{"formula": "monoclinic ZrO2", "case": "La_Zr-La_Zr associate, charge -1, spin 1/2, about C1 symmetry", "xc": "r²SCAN on HSE06 geometries", "remark": "this charge is never the stable one", "integrated spin density summed over all La sites [electrons]": 0.01, "integrated spin density summed over all O sites [electrons]": 1.03, "integrated spin density summed over all Zr sites [electrons]": -0.04}
{"formula": "Sb in the Ge dangling-bond site backed by two Ge and one O, near the interface between Al2O3 and Ge(001)", "case": "0.8 Å into the Ge from interface 1, the upper (001) face of Ge against Al2O3", "xc": "HISS", "remark": "one site in one model; the same calculation in HSE06 missed its lab check", "defect level (0/-1) above EV of germanium [eV]": 0.83}
{"formula": "α-cristobalite SiO2(101) with single silanols (one OH per surface Si) at 4.9 per nm²", "case": "reaction O-VOCl2* + NH3 → O-VOCl(NH2)* + HCl (co-reactant's ligand exchange; following O-H* + VOCl3 → O-VOCl2* + HCl; the grafted V is bonded to one O of the surface), 1.63 nm² cell", "xc": "transition-state theory on ωB97M-V//r²SCAN+rVV10", "remark": "r2SCAN+rVV10 missed its lab check on barriers; the products lie above the transition state", "log10 of the gas-surface reaction rate in s⁻¹ per free site at a reactant gas pressure of 1 Torr and 100 °C": -2.2, "log10 of the gas-surface reaction rate in s⁻¹ per free site at a reactant gas pressure of 1 Torr and 200 °C": -1.5, "log10 of the gas-surface reaction rate in s⁻¹ per free site at a reactant gas pressure of 1 Torr and 300 °C": -1.0, "log10 of the gas-surface reaction rate in s⁻¹ per free site at a reactant gas pressure of 1 Torr and 400 °C": -0.6, "log10 of the surface reaction rate constant in s⁻¹, starting from the adsorbed state, at 100 °C": -0.8, "log10 of the surface reaction rate constant in s⁻¹, starting from the adsorbed state, at 200 °C": 2.0}
{"formula": "bare ruthenium (0001) substrate", "case": "band of the Ru-F stretch of F bonded to Mo and Ru (mixed with the antisymmetric Mo-F stretch of F bonded to Mo and Ru; 3 modes per cell) at the reacting site after the step MoF6 → MoF5* + F*, 1.0 nm² cell", "xc": "PBEsol", "remark": "the product may have lower forms", "mean bond distance of the stretching bonds [Å]": 2.155}
{"formula": "near-interface C dangling bond (three C–Si back bonds) in polar-face 4H-SiC/SiO2 after O addition", "case": "0.9 Å into the 4H-SiC from interface 2, the C face, (000-1), of 4H-SiC against SiO2", "xc": "HSE06", "remark": "one site in one model; a lower structure may be missing; the passivant also bonds to other atoms; this method missed its lab check", "Et − Ev (0/-1), 4H-SiC [eV]": 1.87}
{"formula": "CH3CH(CH3)OH* → CH3CH(CH3)O* + H* step on the (111) facet of Ir precovered with 1.9 hfac per nm²", "case": "1.61 nm² cell, hfac: hexafluoroacetylacetonate", "xc": "RPBE//rev-vdW-DF2", "remark": "any barrier to entering the layer is left out", "saddle-point energy with respect to the gaseous reactant [eV]": 1.32}
{"formula": "Al site occupied by Sc in a stack of amorphous Al2O3 between two Mo(110) contacts with an extra 6.2 O per nm²", "case": "2.4 Å from the electrode's outer plane at interface 1, at a site bonded to 5 O, 8.9×10¹³ per cm²", "xc": "HSE06", "remark": "one site in one model", "electron transfer to the electrode from the defect (QTAIM/Bader), number of electrons": 0.05, "net Bader charge of the Sc atom [e]": 2.07}
{"formula": "hydroxylated m-HfO2(-111) with 2.3 terminal and 2.3 bridging OH groups per nm²", "case": "band of the O-H stretch of hydrogen-bonded OH bonded to two Hf (one mode per cell) at the reacting site before the step O-H* + GaEt3 → O-GaEt2* + C2H6, 1.3 nm² cell", "xc": "r²SCAN+rVV10", "remark": "such values missed their lab check in r2SCAN+rVV10; rough for a hydrogen-bonded group", "anharmonic vibrational frequency in the Morse approximation [cm^-1]": 2813}
{"formula": "Si", "sg": "Fd-3m", "case": "interstitial Zn at the Frank partial of vacancy type, Burgers vector 1/3⟨111⟩, line along ⟨110⟩, fault plane (111), core structure: 5/7 ring, with every atom fourfold, one defect per 15.4 Å of line", "xc": "r2SCAN", "remark": "this method missed its lab check", "Eb to the dislocation (Eb > 0 attractive), EF at midgap, q_core = 0, q_bulk = +1 [eV]": 1.43, "binding energy to the dislocation in charge state +1 (positive = attractive) [eV]": 1.19, "binding energy to the dislocation in charge state 0 (positive = attractive) [eV]": 1.44}
{"formula": "cubic ordered AlSb0.75As0.25", "sg": "P-43m", "case": "Sn_Sb defect, an ordered alloy", "xc": "HSE06", "remark": "not converged with the cell's size; not checked against measurements", "ZPL position for electron capture by a center of charge 0 [eV]": 1.06, "relaxation energy for electron capture in charge state 0 [eV]": 0.18, "average vibrational quantum for electron capture by a centre of charge 0 [meV]": 33, "S (Huang–Rhys, lower bound) for e⁻ capture at q = 0": 5.5, "classical electron capture barrier ΔEb (initial charge 0) [eV]": 1.10, "emission peak energy for radiative electron capture in charge state 0 [eV]": 0.88}
{"formula": "CH3OH* dissociation to CH3O* + H* on CO/Rh(211) with 9.4 CO species/nm²", "case": "1.07 nm² cell", "xc": "harmonic transition-state theory on optB88-vdW//rev-vdW-DF2", "remark": "the same calculation in rev-vdW-DF2 missed its lab check on clean surfaces' barriers; the layer rearranges into a higher form than its reference, and a lower one may exist", "log10(kf/s⁻¹) at 200 °C": 4.3, "log10(kf/s⁻¹) at 300 °C": 5.7, "log10(kf/s⁻¹) at 400 °C": 6.7, "log10 of the reverse rate constant in s⁻¹ at 300 °C, per site at unit coverages": 8.5}
{"formula": "cubic NiSi2", "sg": "Fm-3m", "case": "interstitial palladium (Pd_i) diffusion", "xc": "r2SCAN", "remark": "not checked against measurements", "migration barrier in all three dimensions [eV]": 1.59, "dissolution energy of Pd at the rate-limiting saddle point (reference: bulk palladium) [eV]": 3.36}